Computed values

Formula & Symmetry & System & Functional & Remark & Result \\
\hline
amorphous mixed oxide of indium, gallium and zinc in the atomic proportions 4:2:3 & - & Ga atom (bonded to 4 O at 1.84 to 1.88 Å), defect-free, quenched sample 2 & r2SCAN & such values missed their lab check; a learned potential made the glass & ⁷¹Ga quadrupolar coupling constant C_Q -8.4 MHz; quadrupolar asymmetry 0.89 \\
clean Co(0001) surface & - & reaction HfI4 → HfI3* + I*, 0.84 nm² cell & rev-vdW-DF2//r²SCAN+rVV10 & r2SCAN+rVV10 missed its lab check on barriers & surface reaction barrier starting from the adsorbed state 0.31 eV; energy of the transition state with respect to the separated reactants -3.70 eV \\
F-adsorbed InP(110) (θ = 20.4 F/nm², initially adsorbate-free surface) & - & 1.47 nm² cell & r²SCAN+rVV10 & a rebuilt layer, which a real surface needn't reach & initial-state mean Bader charge of the surface indium atoms that go on to bond 2 added F 0.90 e; Q$_{Bader}$ (mean, after modification) of surface In bonded to 2 added F 1.32 e; mean interatomic distance, prior to modification, along the In–P back bonds that stay intact, for surface In binding 2 added F 2.540 Å; avg. In-P back bond length, modified surface, intact bonds, surface In with 2 added F 2.554 Å \\
gas-phase reaction [LiEt]2 → 2 LiEt & - & - & PBE0-D3(BJ) & - & ΔH_298K of dissociation 201.6 kJ mol⁻¹; reaction entropy at 298 K and 1 bar 163 J/(mol K) \\
amorphous InGaZnO4 & - & Zn atom (neighbours O at 2.02, 2.07, 2.10, 2.10, 2.22 and 2.36 Å; nearest metal Ga at 2.86 Å), defect-free, quenched sample 5 & r²SCAN ΔSCF & not checked against measurements; a learned potential made the glass & E$_{B}$(Zn 2p) − ⟨E$_{B}$(Zn 2p, defect-free film)⟩ -0.14 eV \\
hydroxylated α-cristobalite SiO$_{2}$(101) with 4.9 single silanols per nm² & - & etch step (*CH2)2(*O)SiF + HF(g) → (*CH2)(*O)SiF2 + *CH3 (HF breaking the Si-C back bond; CH2 in place of two of the site's O neighbours), 1.63 nm² cell & r²SCAN+rVV10 & this method missed its lab check on barriers & E(TS) − E(adsorbed state) 2.17 eV; E$_{TS}$ − E$_{separated}$ reactants 1.48 eV; backward reaction barrier 2.55 eV \\
Hg$_{2}$Rb & #74 & r2SCAN structure, axes a < b < c & r²SCAN+SOC & - & (ρ₀λ)_a, constant mean free path 21.9 ×10⁻¹⁶ Ω m²; ρ₀λ product along b (constant mean free path approximation) 20.3 ×10⁻¹⁶ Ω m²; ρ₀λ product along c (constant mean free path approximation) 29.9 ×10⁻¹⁶ Ω m²; resistivity-mean free path product ρλ in the constant-λ approximation (from the orientationally averaged conductivity) 23.4 ×10⁻¹⁶ Ω m² \\
the gas-phase oxidative addition Pt(CH2CHCH2)2 + H2 → PtH2(CH2CHCH2)2 & - & - & PBE0-D3(BJ)//ωB97X-D3(BJ) & the same calculation in ωB97M-V missed its lab check on transition metals' reaction enthalpies & reaction enthalpy ΔH$_{r}$ (298 K) 30.5 kJ mol⁻¹ \\
gas-phase dissociative ionization e⁻ + n-C3F7I → n-C3F7⁺ + I + 2 e⁻ & - & parent molecule: heptafluoro-1-iodopropane & r²SCAN-D4//ωB97X-D3(BJ) & - & E$_{th}$ (thermochemical, 0 K) 11.26 eV \\
gaseous Rh(CH3)Cl2 & - & - & PW6B95-D3(BJ)//ωB97X-D3(BJ) & - & E$_{S}$ − E$_{T}$ 12.0 kJ mol⁻¹ \\
vacancy-compensated Lu-doped HfO$_{2}$ in the antipolar Pbca structure, 18.8% Lu on cation sites, 4.69% V_O on O sites & - & stress-free, one quasi-random Hf26Lu6O61 cell & r²SCAN+rVV10 & - & mean atomic charge of Lu from Bader analysis 2.22 e; mean atomic charge of Hf from Bader analysis 2.72 e; mean atomic charge of O from Bader analysis -1.38 e \\
CH2OH adsorbed on Al/Rh-terminated RhAl(110) & - & - & r²SCAN+rVV10//rev-vdW-DF2 & the same calculation in rev-vdW-DF2 missed its lab check & formation energy w.r.t. CH$_{4}$(g) + H$_{2}$O(g) + H$_{2}$(g) 1.03 eV \\
Ga2O3 & C2/m & β-gallia-type structure, axes b < c < a, β = 104°, in biaxial tension in (001), equal strains in the plane, free along its normal & r2SCAN & - & perpendicular strain ε$_{⊥}$ at an in-plane biaxial strain of 0.8% -0.5 %; perpendicular strain ε$_{⊥}$ at an in-plane biaxial strain of 2% -1.1 %; perpendicular strain ε$_{⊥}$ at an in-plane biaxial strain of 4% -2.1 % \\
vapor-phase ligand metathesis of GeH4 with AlCl3 giving GeH3Cl and AlHCl2 & - & - & transition-state theory with Eckart tunneling on PW6B95-D3(BJ)//ωB97X-D3(BJ) & not checked against measurements & decadic logarithm of the reaction rate constant in cm³ per molecule per second at 100 °C in the high-pressure limit -23.0; decadic logarithm of the reaction rate constant in cm³ per molecule per second at 200 °C in the high-pressure limit -20.8; decadic logarithm of the reaction rate constant in cm³ per molecule per second at 300 °C in the high-pressure limit -19.3; decadic logarithm of the reaction rate constant in cm³ per molecule per second at 400 °C in the high-pressure limit -18.3 \\
the reaction Al(EtCp)(CH3)2* → Al(CH3)2* + (EtCp)* on Al/Ir-terminated IrAl(110) & - & - & r²SCAN+rVV10//rev-vdW-DF2 & this method puts whole depositions too far uphill & surface reaction energy ΔE, each adsorbate in its own cell 0.27 eV \\
an O vacancy holding one H in amorphous In-Ga-Zn oxide (In:Ga:Zn = 2:3:1) & - & - & HSE06 (relaxed in HSE06) & a learned potential made the glass; not checked against measurements & spread (1σ) over sites in the reaction energy per H of H$_{2}$ gas filling the vacancy, with charge 0 empty and +1 filled and the Fermi energy at the CBM 0.40 eV; spread (1σ) over sites in the reaction energy per H of H$_{2}$ gas filling the vacancy, with charge +2 empty and +1 filled and the Fermi energy at the CBM 0.55 eV \\
amorphous mixed oxide of indium, gallium and zinc in the atomic proportions 2:2:1 & - & In atom (bonded to 5 O at 2.02 to 2.29 Å), defect-free, quenched sample 1 & HSE06 on r²SCAN geometries & such values missed their lab check, which had only other elements; a learned potential made the glass & ¹¹⁵In NQCC (C_Q) -199 MHz \\
PbZrO3 & Pbam & Y on Pb's site, on the 4h site with 8 O neighbours at a mean 2.73 Å & HSE06 & the carriers may be the host's own; this method missed its lab check & highest thermodynamically stable charge state 1 e \\
pair of neutral Tc and Cd atoms in vacuum & - & lowest electronic state found & scalar-relativistic r²SCAN & - & energy separation of the two lowest-lying electronic configurations found at an internuclear distance of 0.9 Å 0.33 eV; energy separation of the two lowest-lying electronic configurations found at an internuclear distance of 1 Å 0.55 eV; energy separation of the two lowest-lying electronic configurations found at an internuclear distance of 1.1 Å 0.59 eV; energy separation of the two lowest-lying electronic configurations found at an internuclear distance of 1.2 Å 0.33 eV; energy separation of the two lowest-lying electronic configurations found at an internuclear distance of 1.3 Å 0.03 eV; energy separation of the two lowest-lying electronic configurations found at an internuclear distance of 1.4 Å 0.20 eV \\
vacancy-compensated Mg-doped HfO$_{2}$ in the antipolar Pbca structure, 3.12% Mg on cation sites, 1.56% V_O on O sites & - & clamped to the polar phase's (111) plane at +2% biaxial strain, in its own lowest orientation, one quasi-random Hf31MgO63 cell & r2SCAN & not checked against measurements & min(a$_{pc}$, b$_{pc}$, c$_{pc}$) 5.062 Å; intermediate edge length of the pseudocubic cell 5.105 Å; largest of the three pseudocubic cell lengths 5.281 Å \\
polar orthorhombic (Pca21) Hf0.5Zr0.5O2 with Ti on 9.38% of the cation sites & - & stress-free, one quasi-random Zr15Hf14Ti3O64 cell & r²SCAN+rVV10 & - & mean atomic charge of Ti from Bader analysis 2.36 e; mean atomic charge of Hf from Bader analysis 2.73 e; mean atomic charge of Zr from Bader analysis 2.69 e; mean atomic charge of O from Bader analysis -1.34 e \\
gas-phase reaction MoCpH(CO)3 → MoCp(CO)3 + H & - & - & PBE0-D3(BJ) & not checked against measurements & bond dissociation energy at 298 K (as an enthalpy) 274.9 kJ mol⁻¹; reaction entropy at 298 K and 1 bar 112 J/(mol K) \\
amorphous TiO2 with 4.1 OH per nm² & - & reaction O-H* + Ru(EtCp)2 → O-Ru(EtCp)* + EtCpH (Ru(EtCp)2 = bis(ethylcyclopentadienyl)ruthenium) at a full inhibitor layer of ethanol (bound by EtOH + OH* → C2H5O* + H2O; 4.1 per nm²), less one molecule per cell,, 1.46 nm² cell & r²SCAN+rVV10 & an unconfirmed saddle; one patch of a glass that a learned potential made & Bader partial charge on the reacting H atom in the transition-state structure 0.46 e; Bader partial charge on the reacting Ru atom in the transition-state structure 0.79 e; Bader partial charge on the reacting C atom in the transition-state structure -0.21 e \\
freestanding (110)-oriented film of rocksalt GaN (Fm-3m, 7 cation layers thick) & - & bare & r²SCAN+rVV10 & not checked against measurements; it may have no barrier to the lower form; only metastable & CN_eff (cation layer 1 from the surface, two-face average) 3.9; CN_eff (cation layer 2 from the surface, two-face average) 5.6; CN_eff (cation layer 3 from the surface, two-face average) 6.0; CN_eff (cation layer 4 from the surface, two-face average) 6.0 \\
Ir & #225 & unsupported (111) film with a thickness of 0.44 nm, made, 2 atomic layers & r2SCAN & - & density of states at the Fermi level 1.39 states/(eV atom) \\
(110) face of silicon capped with hydrogen atoms & - & reaction H* + H* → H2(g) (recombinative desorption) at two bonded surface atoms (Si-H and Ge-H), 1.25 nm² cell & HSE06-D3(BJ)//r²SCAN+rVV10 & not checked against measurements; other bonds change too; the surface rearranged as it relaxed & E$_{rxn}$ to fully separated products 1.85 eV; reaction energy with products still adsorbed 1.76 eV; desorption energy of the gas-phase product 0.09 eV \\
Cu single atom + V_Se(top) in free-standing 1T-HfSe$_{2}$ monolayer & - & - & rev-vdW-DF2 on r²SCAN+rVV10 geometries & the same calculation in r2SCAN+rVV10 missed its lab check & binding energy at the global-minimum site with respect to the free atom, positive if bound 3.31 eV; E$_{TS}$ (through-sheet penetration, free atom = 0) -2.27 eV; most favorable site energy, adatom on the perfect sheet as reference -0.78 eV; energy change from an adatom on the pristine sheet to the transition state for crossing the sheet 0.26 eV \\
clean W(110) surface & - & MoOCl4 adsorbed on a full inhibitor layer of acetic acid (bound by AcOH → C2H3O2* + ½ H2; 7.4 per nm²), 1.48 nm² cell & transition-state theory on rev-vdW-DF2//r²SCAN+rVV10 & not checked against measurements; each molecule is taken to wait as the bound ion; the adsorbed precursor is ionized, so this holds only at about one per cell; with estimated vibrations & molecular desorption activation energy from the local Arrhenius slope at 400 °C 1.72 eV; base-10 logarithm of the rate constant for desorption of the intact molecule in s⁻¹ at 250 °C 0.0; base-10 logarithm of the rate constant for desorption of the intact molecule in s⁻¹ at 400 °C 3.7; base-10 logarithm of the rate constant for desorption of the intact molecule in s⁻¹ at 550 °C 6.0 \\
reaction Co(acac)3(g) + 1/3 Si3H8(g) → CoSi(s) + 9/4 CH3CHCHC(CH3)O(g) + 15/4 CO(g) + 17/6 H2(g) & - & acac: acetylacetonate & ωB97M-V with measured sublimation enthalpies and rev-vdW-DF2's formation energy of the solid & this method missed its lab check & ΔH(298 K) of reaction 2.71 eV \\
amorphous HfO$_{2}$ surface bearing 6.7 OH groups per nm² & - & reaction O-H* + HfCp(OMe)3 → O-Hf(OMe)3* + CpH (HfCp(OMe)3 = (cyclopentadienyl)trimethoxohafnium) at a full inhibitor layer of bis(dimethylamino)dimethylsilane (bound by SiMe2(NMe2)2 + H* → SiC4H12N* + C2H7N; 1.7 per nm²), less one molecule per cell,, 1.19 nm² cell, gas at 10 Pa & transition-state theory on HSE06-D3(BJ)//r²SCAN+rVV10 & not checked against measurements; a higher saddle may lie on the way; one patch of a glass that a learned potential made; with estimated vibrations & log10 of the net turnover frequency in s⁻¹ at 150 °C, neglecting competing reactions -2.2; log10 of the net turnover frequency in s⁻¹ at 250 °C, neglecting competing reactions -0.4; log10 of the net turnover frequency in s⁻¹ at 350 °C, neglecting competing reactions -1.5 \\
an isolated pair of neutral He and Ni atoms & - & lowest electronic state found, head-on collision, by centre-of-mass energy & scalar-relativistic CCSD(T) & not checked against measurements & distance of closest approach at 1 eV 1.499 Å; distance of closest approach at 10 eV 0.946 Å; distance of closest approach at 30 eV 0.746 Å; distance of closest approach at 100 eV 0.527 Å; distance of closest approach at 300 eV 0.3612 Å; distance of closest approach at 1000 eV 0.2213 Å \\
amorphous form of HfF$_{4}$ & - & ligand transfer F* + Hhfac → hfac* + HF, which hands hfac to a top Hf atom (originally bonded to 6 F), 1.39 nm² cell & ωB97M-V//r²SCAN+rVV10 & r2SCAN+rVV10 missed its lab check on barriers; a lower path may exist; one site of one small amorphous model; the product has a lower form; the saddle may be that of another motion & effective activation energy E$_{a}$,eff (largest uphill climb from any state to a later one, desorption included) 1.89 eV \\